First-principles data

Cu2Nb5 (I4/mmm) was studied in PET-OMat-S (machine-learned potential), where its lowest q = 0 optical phonon frequency ν_opt (minus sign if imaginary) equals 51.74 1/cm.
Within PBEsol, Co5Mo2Rh (Amm2) (+1% biaxial strain parallel to (010)) is found to have a largest Mo–ligand distance in the first coordination shell of 2.660 angstrom and a strain along the (010) plane normal of -0.715 %.
CdScSbS (R3m) was studied in r2SCAN, where its effective mass of electrons equals 0.24 m_e.
Within PBEsol, Ni5Rh4 (I4/mmm) is found to have a total magnetic moment per atom of 0.47 Bohr magnetons per atom.
S5SeTiZr2 (Cm) (-1.5% biaxial strain parallel to (001)) was studied in LDA (VWN), where its calculated energy band gap equals 0.21 eV.
NbIrGa5 (P4/mmm) (at 10 GPa) was studied in r2SCAN, where its N(E) within ~0.2 eV of E_F equals 0.418 states/eV per atom.
CrIr7 (Fm-3m) (+3% biaxial strain parallel to (111)) was studied in PBEsol+DMFT, where its highest long-lived on-site d-electron moment in the paramagnetic (PM) phase equals 1.716 μB, its maximum equal-time d-shell moment equals 2.643 μB and its QP mass enhancement equals 1.828.
Sr2FeIr4Ge3 (P-4m2) (+0.75% uniaxial strain along [110]) was studied in r2SCAN, where its total magnetic moment per atom equals 0.37 Bohr magnetons per atom.
CdGa4Se7 (C2/c) was studied in r2SCAN, where its average volume per atom equals 26.6 Å³ per atom.
TeTi7 (Fm-3m) was studied in MACE-MPA-0 (machine-learned potential) (remark: without LO-TO splitting), where its ω_max(Γ) equals 158 1/cm.
Within PBEsol+DMFT, CoIn2NiSb2 (R3m) is found to have a calculated energy band gap of 0.00 eV.
NiAs-type PtSn (P63/mmc) (+1.5% biaxial strain in the (11-20) plane) was studied in r2SCAN, where its lattice parameter a equals 4.170 angstrom, its lattice parameter c equals 5.564 angstrom, its theoretical density equals 12.65 g/cm3, its average nearest-neighbor distance equals 2.762 angstrom, its shortest Sn–X distance (X in the first shell) equals 2.762 angstrom and its largest Sn–ligand distance in the first coordination shell equals 2.766 angstrom. Experimentally, unstrained PtSn (NiAs type (B8), P63/mmc) has a = 4.111, c = 5.439 Å (X-ray diffraction). Experimentally, unstrained PtSn (niggliite, nickeline group, P63/mmc) has a density of 13.18 g/cm³.